Computed values

A Ga atom (bonded to 4 O at 1.83 to 1.87 Å) in InGaZnO4 in the amorphous phase (sample 7, generated by quenching, no defect introduced) was studied in LAK on r²SCAN geometries (remark: such values missed their lab check; a learned potential made the glass), where its ⁷¹Ga QCC (C_Q) equals -12.5 MHz.

A Ga atom (bonded to 4 O and 1 H; to 4 O without the defect; 1.87 Å from the defect) at an O vacancy holding two H (charge 0; as two H on metals; the missing O was bonded to 3 Ga; nearest metals Ga at 1.6 Å, Ga at 1.8 Å, Ga at 2.7 Å, Ga at 2.8 Å and Ga at 3.4 Å) in Ga2O3 in the amorphous phase was studied in LAK on r²SCAN geometries (remark: such values missed their lab check; a learned potential made the glass), where its ⁷¹Ga QCC (C_Q) equals 25.0 MHz.